DFT results

| crystal | symmetry | system | functional | remark | result |
|---|---|---|---|---|---|
| Au1 Cu2 S4 Sb1 | #121 | - | HSE06 + SOC | - | undoped Seebeck coefficient (300 K) -368 μV/K; undoped Seebeck coefficient (600 K) -174 μV/K; undoped Seebeck coefficient (900 K) -96 μV/K |
| Ir1 Ru2 V1 | #38 | 193Ir Mössbauer parameters | DFT-r2SCAN | - | quadrupole splitting (Ir) -0.17 mm/s; field gradient Vzz (Ir) -0.99 ×10²¹ V/m²; field gradient's asymmetry (Ir) 0.80 |
| O12 Sc6 W1 | #148 | Mn_{Sc} center, at the defect's most favorable μ limit | r²SCAN with HSE06 band edges | further charges may be stable | formation energy with Fermi level in mid gap 0.35 eV |
| ABW-type RbAlSiO4 | - | Ti_{Al} center, at the defect's most favorable μ limit | r²SCAN with HSE06 band edges | - | formation energy with Fermi level in mid gap -0.66 eV |
| Sr(H2PO2)2 | C2/c | at 300 K | r²SCAN+rVV10 | - | lattice thermal conductivity (a) 0.98 W/(m K); lattice thermal conductivity (b) 4.3 W/(m K) |
| Cs2 Sc2 Te6 U1 | #12 | - | r²SCAN+rVV10 shifted to the HSE06 gap | - | refractive index at 589 nm (perpendicular to the ab plane) 2.48; refractive index at 589 nm (at 31° from a) 2.78; refractive index at 589 nm (at 31° from b) 2.96 |
| Ba1 Fe1 P2 Ru1 | #119 | - | r²SCAN + SOC | - | magnetic anisotropy constant 0.13 MJ/m³; magnetic anisotropy energy 0.079 meV per magnetic atom |
| Mo4 O15 Y2 | #14 | electrons in the conduction band | HSE06 + SOC | - | Seebeck coefficient at 300 K (doping 1e+21 per cm³) -57 μV/K |
| NaMn(SO4)2 | C2/m | - | r²SCAN + SOC | - | magnetic anisotropy constant 0.058 MJ/m³; magnetic anisotropy energy 0.053 meV per magnetic atom |
| La3TaO7(001) (Cmcm)/Si3N4(10-10) (P31c) interface | - | - | r²SCAN+rVV10 | - | interface dipole -2.22 eV |
| SrGe on a ZnO(0001) substrate | - | - | DFT-r2SCAN | - | interface energy -1.05 J/m² |
| Na2 O7 P2 Pd1 | #15 | Pd_{Na} center | r²SCAN with HSE06 band edges | further charges may be stable | zero phonon line (electron capture at charge +1) 2.14 eV |
| As2 Co1 Mn1 | #58 | - | DFT-r2SCAN | - | spin wave stiffness 661 meV Å²; exchange stiffness 18 pJ/m |
| In0.5Al0.5P/AlAs0.6875P0.1875Sb0.125 heterojunction, pseudomorphic on GaAs(110) | - | - | HSE06 + SOC | the electron barrier from the first layer into the second and hole barrier from the first layer into the second missed their lab checks | electron barrier from the first layer into the second -0.156 eV |
| BaCaAuSi3 | Fmmm | 197Au Mössbauer spectrum | DFT-r2SCAN | - | quadrupole splitting (Au) 4.19 mm/s; field gradient Vzz (Au) 38.8 ×10²¹ V/m²; field gradient's asymmetry (Au) 0.31 |
| Br2 F4 Ir1 Rb2 | #139 | - | DFT-r2SCAN | - | sizes of spin moments (with spin-orbit coupling, Ir) 0.27 μB; net spin moment (with spin-orbit coupling) 0.47 μB per formula unit |
| TiFeIr2 | P4/mmm | - | r²SCAN + SOC | - | orbital moments (spins along c, Fe) 0.060 μB; orbital moments (spins along a, Fe) 0.085 μB |
| Br6 H1 Os1 Rb1 | #1 | - | r²SCAN+rVV10 | - | quadrupole coupling size (Os) 548 MHz; highest NQR line (Os) 295 MHz |
| Co1 Fe2 Pt3 | #65 | - | r²SCAN + SOC | - | orbital moments (spins along b, Co) 0.111 μB |
| a-SiO2/Si0.25Ge0.75(001) | - | - | r²SCAN with HSE06 band edges | the glass was annealed by switching bonds; this method missed its lab check | hole barrier 4.19 eV; photoemission threshold 2.99 eV |
| Au2 Ca4 Ge1 | #166 | - | DFT-r2SCAN | - | field gradient Vzz (Au) -2.69 ×10²¹ V/m²; field gradient's asymmetry (Au) 0.00; quadrupole coupling size (Au) 35.5 MHz; highest NQR line (Au) 17.8 MHz |
| Cr1 Fe2 Mn1 N1 | #123 | - | r²SCAN + SOC | - | magnetic anisotropy constant -0.0044 MJ/m³; magnetic anisotropy energy -0.0004 meV per magnetic atom |
| Au1 Te2 Y6 | #189 | 197Au Mössbauer parameters | r²SCAN+rVV10 | - | quadrupole splitting (Au) 3.05 mm/s; field gradient Vzz (Au) 28.7 ×10²¹ V/m²; field gradient's asymmetry (Au) 0.00 |
| Ti3Co2Ir | P4/mmm | 193Ir Mössbauer spectrum | DFT-r2SCAN | - | quadrupole splitting (Ir) -1.85 mm/s; field gradient Vzz (Ir) -12.0 ×10²¹ V/m²; field gradient's asymmetry (Ir) 0.00 |